compound & symmetry & case & theory & remark & result \\
\hline
PtCoO$_{2}$(0001) [R$\bar{3}$m] contact to LaAlO$_{3}$(0001) [R$\bar{3}$c] & - & - & r²SCAN+rVV10 with HSE06 band edges & this method failed a lab check: a barrier's change between two metals on one substrate & n-type Schottky barrier height 2.71 eV; p-type Schottky barrier height 2.53 eV \\
vanadium antimonate (VSbO$_{4}$) & I4$_{1}$md, No. 109 & - & DFT-r2SCAN & - & volume 11.0 Å³ per atom \\
MgSe(100) [Fm$\bar{3}$m]/MgO$_{2}$H$_{2}$(0001) [P$\bar{3}$m1] & - & - & r²SCAN+rVV10 with HSE06 band edges & - & valence band lineup (MgSe measured from MgO$_{2}$H$_{2}$) 0.298 eV; conduction band lineup (MgSe measured from MgO$_{2}$H$_{2}$) -3.71 eV \\
Fm-3m Cu(110) on I-42d CdSnAs2(110) & - & - & r²SCAN+rVV10 & - & shortest interatomic distance across the interface 2.41 angstrom; interface dipole 0.0159 eV \\
Fe$_{8}$Co$_{2}$Ga & C2/m, No. 12 & (40$\bar{3}$) surface & DFT-r2SCAN & - & work function Φ 4.82 eV \\
SrSi$_{6}$N$_{8}$(010) [Imm2]/ZnSiN$_{2}$(010) [Pna2$_{1}$] & - & - & r²SCAN+rVV10 with HSE06 band edges & - & valence band lineup (SrSi$_{6}$N$_{8}$ measured from ZnSiN$_{2}$) 0.582 eV; conduction band lineup (SrSi$_{6}$N$_{8}$ measured from ZnSiN$_{2}$) 0.144 eV \\
SrZn$_{2}$As$_{2}$(10$\bar{1}$1) [P$\bar{3}$m1]/CaCd$_{2}$As$_{2}$(10$\bar{1}$1) [P$\bar{3}$m1] & - & - & r²SCAN+rVV10 with HSE06 band edges & - & valence band lineup (SrZn$_{2}$As$_{2}$ measured from CaCd$_{2}$As$_{2}$) 0.0577 eV; conduction band lineup (SrZn$_{2}$As$_{2}$ measured from CaCd$_{2}$As$_{2}$) 0.240 eV \\
NiGe(001) [Pnma] on KNdS$_{2}$(10$\bar{1}$4) [R$\bar{3}$m] & - & - & r²SCAN+rVV10 & this method failed a lab check: work of separation & interface separation energy 0.765 J m-2 \\